crystal & space group & case & method & remark & total magnetic moment per cell [μB] & maximum local spin moment [μB] \\
\hline
trigonal Al5GaP6 & P3m1 & neutral aluminum vacancy (site 5 of 5), 36-atom cell & PBE+D3 & doubtful: the moment doesn't fit the electron count, so bands are partly filled on this k-mesh & 0.754 & 0.481 \\